DFT results

Within MS-PBEl, Ta3Cd2 (I4/mmm) is found to have a theoretical band gap of 0.00 eV.